Computed values

4H-SiC (P63mc), B on C's site next to Ge on Si's site, 4H polytype, charge 0, spin 1/2, on the hexagonal site of Si and the quasi-cubic site of C, about C1 symmetry, nucleus: C with 3 Si at 1.88 to 1.89 Å and 1 Ge at 1.99 Å, 3.16 Å from the atom with the most spin by DD-PBE0 on HSE06 geometries => carbon-13 contact hyperfine coupling 12.3 MHz, dipolar ¹³C hyperfine coupling constant T (A∥ = a_iso + 2T) 12.0 MHz, Voronoi spin population of the atom 0.111 electrons